| Compound | Space group | Case | Theory | Remark | Energy of substitution [eV] |
|---|---|---|---|---|---|
| tetragonal C4 Hf1 Nb2 Ta1 | P4/mmm | Ti replacing Ta, 1-in-4 replacement | PET-OMAD-S (machine-learned potential) | - | -0.57 |
| WMoN2 | P3m1 | Nb substituting for W (site 2 of 2), 1 in 8 | GGA-PBEsol | - | -1.68 |
| Hf5NbC6 | P-3m1 | W substituting for Nb, 1 in 4 | r²SCAN+D3(BJ) | - | 1.56 |
| rhombohedral Hf1 Ni2 O6 Ti1 | R3 | Sb replacing Ni (site 2 of 2), 1-in-8 replacement | GGA-PBE | - | 0.64 |
| In2AlN3 | P3m1 | C substituting for N (site 6 of 6), 1 in 18 | r²SCAN+rVV10 | doubtful: it includes the strain energy of another functional's geometry | 3.79 |
| trigonal In3 P1 Sb2 | P3m1 | Sn replacing In (next to 1 P and 3 Sb), 1-in-12 replacement | PET-MAD-S 1.6 (machine-learned potential) | - | 0.51 |
| tetragonal Ge1 Si1 W1 | I4mm | As replacing Ge, 1-in-9 replacement | PET-MAD-S 1.6 (machine-learned potential) | - | 0.28 |
| monoclinic Mg2 N4 Si1 Sn1 | C2 | Ge replacing Si, 1-in-4 replacement | LAK | doubtful: it includes the strain energy of another functional's geometry | 2.38 |
| α-SnO | P4/nmm | Cu substituting for Sn, under -0.75% of biaxial strain in the (001) plane, 1 in 16 | r²SCAN | doubtful: it includes the strain energy of another functional's geometry | 1.64 |
| YGe2NbO8 | I-4 | Si substituting for Ge (site 1 of 2), 1 in 4 | GGA-PBE | doubtful: it includes the strain energy of another functional's geometry | -2.99 |
| tetragonal Al2 Mg1 | I41/amd | In replacing Al, +1.5% biaxial strain in the (001) plane, 1/16 doping | GGA-PBE | doubtful: it includes the strain energy of another functional's geometry | 0.42 |
| orthorhombic Ag1 In1 S2 | Fdd2 | Zn replacing Ag, -1% biaxial strain in the (110) plane, 1/8 doping | PET-MAD-S 1.6 (machine-learned potential) | - | -0.75 |
| YScAl4N6 | Cm | C substituting for N (next to 3 Al and 1 Sc), 1 in 18 | PET-OMat-S (machine-learned potential) | - | 4.29 |
| trigonal Cd3 S2 Se1 | P3m1 | As replacing S (site 2 of 2), 1-in-8 replacement | MACE-MPA-0 (machine-learned potential) | - | 1.35 |
| Ga5AlN3P3 | P3m1 | O substituting for N (next to 3 Al and 1 Ga), 1 in 9 | revPBE | doubtful: it includes the strain energy of another functional's geometry | -2.05 |
| tetragonal Al2 Nb1 Ni1 | I-4m2 | Si replacing Al (site 2 of 2), 1-in-18 replacement | r²SCAN | - | -0.16 |
| orthorhombic Ga1 N4 Sc3 | Pmm2 | Si replacing Ga, 1-in-4 replacement | rSCAN | doubtful: it includes the strain energy of another functional's geometry | -0.25 |
| Li5Al4 | P-3m1 | Fe substituting for Al (next to 4 Al and 10 Li), 1 in 16 | GGA-PBEsol | - | 1.06 |
| rhombohedral WS2 | - | P replacing S (site 1 of 2), 1-in-24 replacement | r²SCAN+rVV10+SOC | doubtful: it includes the strain energy of another functional's geometry | 1.86 |
| trigonal Se1 Te1 Zr1 | P-3m1 | N replacing Se, 1-in-8 replacement | LDA | doubtful: it includes the strain energy of another functional's geometry | -0.04 |
| monoclinic Al2 As5 Ga3 | Cm | P replacing As (site 5 of 5), 1-in-15 replacement | PET-MAD-S 1.6+D3(BJ) (machine-learned potential) | - | -0.16 |
| trigonal Ga1 In3 Se2 Te2 | P3m1 | Cl replacing Se (next to 3 Ga), 1-in-8 replacement | SevenNet-0+D3(BJ) (machine-learned potential) | - | -0.36 |
| hexagonal Se1 Te1 W1 | P-6m2 | In replacing W (next to 6 Se), 1-in-8 replacement | SevenNet-0 (machine-learned potential) | doubtful: it includes the strain energy of another functional's geometry | 1.60 |
| trigonal Ga3 In1 S4 | P3m1 | Zn replacing In, 1-in-4 replacement | optB88-vdW | doubtful: it includes the strain energy of another functional's geometry | 0.49 |
| monoclinic Pb1 Si1 Sn2 | P21/m | Sb replacing Pb, 1-in-8 replacement | r²SCAN | doubtful | -0.09 |
| Co3PdGeSi3 | R3 | Pb substituting for Ge, 1 in 4 | AM05 | doubtful: it includes the strain energy of another functional's geometry | 2.48 |
| trigonal Al2 Ni1 | P-3m1 | Sn replacing Al, 1-in-18 replacement | GGA-PBEsol | - | 0.86 |
| rhombohedral Cl2 Cs1 I1 | R-3m | Te replacing I, 1-in-8 replacement | PET-OMat-S+D3(BJ) (machine-learned potential) | - | 1.32 |
| tetragonal Al2 In1 N4 Sc1 | I-4 | Sn replacing In, 1-in-4 replacement | GGA-PBE | - | 1.37 |
| monoclinic C4 Ge1 Si5 | Cm | P replacing Si (next to 3 C), 1-in-15 replacement | PET-OMat-S (machine-learned potential) | - | 1.36 |
| Pb2ZrTiO6 | P4mm | Bi substituting for Zr, 1 in 4 | GGA-PBEsol | - | 8.29 |
| trigonal Mo1 N3 Ta1 W1 | P3m1 | Hf replacing W, 1-in-4 replacement | GGA-PBEsol | doubtful | -3.70 |